First-principles data

| Crystal | Symmetry | Case | Method | Remark | Result | expt. |
|---|---|---|---|---|---|---|
| ordered Si₀.₅Sn₀.₅ | #187 | at 1.5 GPa | SCAN0 | - | calculated VBM–CBM gap 1.44 eV | - |
| BaMg₆In₂ | #123 | - | PBEsol+U | - | electronic density of states near the Fermi level (within about 0.2 eV) 0.438 states/eV per atom | - |
| red lead (Pb₃O₄) | #14 | - | r2SCAN+rVV10 | - | formation energy from the elements -1.16 eV atom⁻¹ | Pb3O4 (tetragonal, P42/mbc): formation enthalpy -734.7 kJ/mol (298 K) |
| TaTiSi | P-62m | - | PBEsol | without LO-TO splitting | ω_max(Γ) 498 cm-1 | - |
| Co₂SbAsTe₂ | #4 | - | PBEsol | - | volume 18.5 A^3/atom | - |
| ZrMoSe₃Te | #156 | +1.5% shear strain between [1-100] and [0001] | BEEF-vdW | - | electronic density of states near the Fermi level (within about 0.2 eV) 0.337 states/eV per atom; energy relative to the unstrained structure 0.065 meV per atom; shear stress σs 0.051 GPa | - |
| RbTlCuAuI₄ | #5 | - | TASK | - | effective mass of electrons 2.50 m_e | - |
| indium antimonide-IV | #63 | - | PBEsol | - | unit-cell edge length a 6.020 Å; unit cell dimension b 6.233 Å; c lattice constant 17.27 Å; D_calc 7.272 g/cm³; avg. NN distance rNN 2.990 Å; shortest In–X distance (X in the first shell) 3.010 Å | InSb (zincblende, F-43m): density 5780 kg/m³ (298 K) |
| Ti₄AgC₂Sb | #187 | - | PBEsol | doubtful | λ 0.368 | - |
| ordered Ga₀.₂₅Al₀.₂₅In₀.₅As | #10 | - | PBEsol | - | electronic density of states near the Fermi level (within about 0.4 eV) 0.387 states/eV per atom; highest zone-center phonon frequency of the computed cell 258.1 cm-1 | - |
| BaLaZn₂Ge₂ | #164 | - | SevenNet-l3i5 (machine-learned potential) | - | formation energy from the elements -0.63 eV atom⁻¹ | - |
| In2Ga2PAs3 | P3m1 | at 6 GPa | PET-MAD-S 1.6 (machine-learned potential) | - | lowest q = 0 optical phonon frequency ν_opt (minus sign if imaginary) 36.19 cm-1 | - |
| Li₅PO | #123 | - | PBEsol | doubtful | average high-frequency dielectric constant 5.409; long-wavelength index of refraction (isotropic average) 2.326 | - |
| NiAlP | #216 | - | PBEsol | - | elastic tensor component C44 76.74 GPa; Drude plasma energy ħω_p averaged over directions 3.168 eV; orientationally averaged ρλ figure of merit 27.89 10⁻¹⁶ Ω m²; Poisson's ratio from the Hill-averaged bulk and shear moduli 0.347; speed of sound (longitudinal, polycrystalline) 6.663 km/s; polycrystalline transverse sound velocity 3.221 km/s | - |
| NaIn₂I₃ | #71 | -1.5% biaxial strain in the (010) plane | LDA | - | volume 34.5 A^3/atom | - |
| Ca₃Sc₄O₉ | #148 | - | r2SCAN | - | formation energy from the elements -3.54 eV atom⁻¹ | - |